Computed values

compound & case & functional & result \\
\hline
H-terminated InN(0001) & reaction AlCl3(g) + H* → AlCl2* + HCl(g) (exchange with a surface group; the molecule's Cl atom bonds to the surface group's H atom, and the rest of the molecule stays on the surface) at a surface In atom, three-quarters of the surface atoms H-terminated, A = 1.30 nm² per cell & r²SCAN+rVV10 & d(Cl–H) at the TS (bond formed) 1.48 angstrom; d(In–H) at the TS (bond cleaved) 2.26 angstrom; d(Al–Cl) at the TS (bond cleaved) 2.50 angstrom; lower bound on the imaginary mode frequency at the first-order saddle point 438 cm^-1 \\
otherwise clean InAs(110) & reaction Cl* + H* → HCl(g) (recombinative desorption) at two bonded surface atoms (In-Cl and As-H), 1.57 nm² cell & r²SCAN+rVV10 & d(Cl–H) at the TS (bond formed) 1.67 angstrom; d(As–H) at the TS (bond cleaved) 1.74 angstrom; d(In–Cl) at the TS (bond cleaved) 2.63 angstrom; lower bound on the imaginary mode frequency at the first-order saddle point 655 cm^-1 \\